formula  symmetry  theory  remark  formation energy per atom [eV per atom]
Hf<sub>2</sub>CN  I4<sub>1</sub>/amd  r²SCAN  -  -1.60
CsRb<sub>3</sub>Te<sub>2</sub>  P-4m2  r²SCAN  -  -1.21
Mg<sub>5</sub>ZnSe<sub>6</sub>  Cm  HSE06  -  -1.32
Cs<sub>3</sub>RbS<sub>2</sub>  P-4m2  PET-OMAD-S (machine-learned potential)  -  -1.06
HfPtS<sub>2</sub>Se<sub>2</sub>  P-3m1  BEEF-vdW  -  -0.99
BaSrMn<sub>2</sub>Sn<sub>2</sub>Sb<sub>2</sub>  Amm2  MACE-MPA-0 (machine-learned potential)  -  -0.40
Mg<sub>4</sub>Nb<sub>2</sub>PdAu<sub>5</sub>  I4/mmm  PBEsol  -  -0.44
YZr<sub>3</sub>  P4/mmm  r2SCAN-L  doubtful: it includes the strain energy of another functional's geometry  0.10